Calculated properties

formula	system	method	remark	result
amorphous Al2O3	Yb on Al's site	HSE06	this method missed its lab check; a learned potential made the glass; often inside a band	standard deviation of the vertical 0 → -1 trap level above the valence band edge, taken over sites 0.35 eV
amorphous ZrO2	vanadium-on-Zr substitution	HSE06	this method missed its lab check; a learned potential made the glass	standard deviation of the vertical +1 → 0 trap level above the valence band edge, taken over sites 0.58 eV; standard deviation of the vertical 0 → +1 trap level above the valence band edge, taken over sites 0.31 eV; standard deviation of the vertical 0 → -1 trap level above the valence band edge, taken over sites 0.33 eV; standard deviation of the vertical -1 → 0 trap level above the valence band edge, taken over sites 0.20 eV; standard deviation of the vertical -1 → -2 trap level above the valence band edge, taken over sites 0.11 eV; standard deviation of the vertical -2 → -1 trap level above the valence band edge, taken over sites 0.20 eV
amorphous InGaZnO4	Co-on-Ga substitution (Co_Ga)	HSE06	this method missed its lab check; a learned potential made the glass; only 3 of 6 sites gave a value; often inside a band	standard deviation of the vertical 0 → -1 trap level above the valence band edge, taken over sites 0.27 eV